Simulation summary

Formula; System; Method; Mean Bader charge of W [e]; Mean Bader charge of Hf [e]; Mean Bader charge of Zr [e]; Mean Bader charge of O [e]
monoclinic (P21/c) Hf0.5Zr0.5O2 with W on 12.5% of the cation sites and compensating vacancies on 6.25% of the cation sites; stress-free, one quasi-random Zr14Hf12W4O64 cell; r2SCAN+rVV10; 3.09; 2.72; 2.69; -1.29